* WCaBa2O6 (I4/m, #87), -1.5% isotropic strain within the (110) plane: r2SCAN (remark: doubtful) mean electron effective mass 0.86 m_e
* NbTaAlYO8 (P2, #3): r2SCAN density 6.239 g/cm³, mean distance to the nearest neighbour 1.929 Å, lattice constant a 4.802 Å, lattice constant b 5.659 Å, lattice constant c 5.072 Å, β of the conventional cell 91.16 °
* TiS (P-6m2, #187), uniaxial strain ∥ [0001]: +2%: PBE mean Fermi velocity 2.238 10⁵ m/s, energy relative to the unstrained cell 4.392 meV/atom, uniaxial stress, positive in tension 5.230 GPa
* wurtzite AlAs (P63mc): PW91 (remark: doubtful: it includes the strain energy of another functional's geometry) energy relative to the Pa-3 structure -149.2 meV/atom